Computed values

Calculations on europium-151 Mössbauer spectra of EuIr2P2 in P3221 with r2SCAN meta-GGA yield a europium isomer shift referenced to EuF3 of -10.3 mm/s, a Mössbauer quadrupole coupling of europium of -8.51 mm/s, a Vzz(Eu) of -6.77 ×10²¹ V/m² and an EFG asymmetry parameter η at the Eu site of 0.79.